## MgCu2SiS4 (Pmn21), W substituting for Cu, 1 in 8
optB86b-vdW results
total magnetic moment per cell: 0.998 Bohr magnetons
maximum local spin moment: 0.584 Bohr magnetons

## Y2HfO5 (C2/c), neutral Hf vacancy, 32-atom cell
DFT-r2SCAN results
remark: doubtful: the cell, or its vacuum, may be too small for this result
total magnetic moment per cell: 2 Bohr magnetons
maximum local spin moment: 0.702 Bohr magnetons

## orthorhombic Rb₂MnSe₂ (Ibam, no. 72), neutral Rb self-interstitial (Rbᵢ), 30-atom cell
SOGGA results
remark: not the ground state; doubtful: the moment doesn't fit the electron count, so bands are partly filled on this k-mesh
total magnetic moment per cell: 29.11 Bohr magnetons
maximum local spin moment: 4.184 Bohr magnetons

## trigonal ZrVI₆ (P-31m, no. 162), Se-for-I substitution (Se_I), 1 in 18
rVV10 results
remark: not the ground state
total magnetic moment per cell: 8 Bohr magnetons
maximum local spin moment: 2.506 Bohr magnetons